DFT results

Task: estimate the PBEsol result for Au₂SbTe (space group R3̄m, rhombohedral).
Answer: N(E) within ~0.2 eV of E_F 0.536 states/eV per atom, Fermi-surface average of v_F 9.197 10⁵ m/s, shear modulus (VRH average) 20.97 GPa, Hill Young's modulus E_H 58.67 GPa, C11 127.9 GPa and C12 74.01 GPa

Q: What does r2SCAN give for the La₃Ni (100) surface (space group Pnma, orthorhombic) (7.0 Å film)?
A: The N(E) within ~0.2 eV of E_F is 1.186 states/eV per atom.

Q: What does LDA give for Zr₂C (dizirconium carbide) (space group R3̄m, rhombohedral)?
A: The N(E) within ~0.2 eV of E_F is 0.544 states/eV per atom and the Fermi-surface average of v_F is 3.837 10⁵ m/s.

Task: estimate the r2SCAN result for the PtNi₃Cu₂Al₄ (112̄0) surface (space group P3m1, trigonal) (4.0 Å film).
Answer: N(E) within ~0.2 eV of E_F 0.562 states/eV per atom

Q: What does r2SCAN give for the Hf₃ZrN₃ (112̄0) surface (space group R3m, rhombohedral) (8.0 Å film)?
A: The N(E) within ~0.2 eV of E_F is 0.458 states/eV per atom.

Q: What does HSE06 give for the (110) surface of Hf2ZnIn (space group P4/mmm) (6.4 Å film)?
A: The N(E) within ~0.2 eV of E_F is 0.705 states/eV per atom.

Task: estimate the HSE06 result for the Pt₃Cu₂ (101̄0) surface (space group P3̄m1, trigonal) (7.0 Å film).
Answer: N(E) within ~0.2 eV of E_F 0.500 states/eV per atom

Q: What does optB88-vdW give for the (010) surface of Ti2TaAl3 (space group Cmmm) (5.9 Å film)?
A: The N(E) within ~0.2 eV of E_F is 0.979 states/eV per atom.